Simulation summary

According to DFT (r2SCAN), La9Ru2Ir4 (P-3c1) has an electrons per atom (filled shells, Ir 5d) of 8.0 and a band centre from the Fermi level (filled shells, Ir 5d) of -2.50 eV.